PBEsol predicts that trigonal TlNO2 (space group P3_121) has a ρ of 6.50 g cm⁻³. In the lab, TlNO2 (CsCl type, Pm-3m) shows a density of 5.7 g/cm³ (single crystal, displacement in xylene).

r²SCAN+rVV10 gives trigonal Ti3Fe4P8 (space group P-3m1) a ρ of 4.64 g cm⁻³, a formation energy with respect to competing phases of 246 meV per atom, a cohesive energy (E_coh) of 4.76 eV/atom and a Fermi-level density of states of 0.67 per eV per atom.

r²SCAN+U+rVV10 gives tetragonal Rb2LiFeCl6 (space group P4/mbm) a ρ of 3.04 g cm⁻³.

r2SCAN predicts that monoclinic NaVMoO6 (space group Cm) has a ρ of 3.82 g cm⁻³, a formation energy with respect to competing phases of 3 meV per atom and a cohesive energy (E_coh) of 5.47 eV/atom.